Simulation summary

Formula, System, Functional, Remark, Bader charge of the reacting Al atom at the transition state [e], Bader charge of the reacting F atom at the transition state [e], Bader charge of the reacting B atom at the transition state [e], Bader charge of the reacting Cl atom at the transition state [e]
fluorinated α-Al2O3(0001) with 10.2×10¹⁴ F/cm², "ligand transfer F* + BCl3 → Cl* + BFCl2, which hands Cl to a top Al atom (originally bonded to 2 O and 2 F), 1.37 nm² cell", r2SCAN+rVV10, the starting site has a lower form, 2.58, -0.90, 2.21, -0.73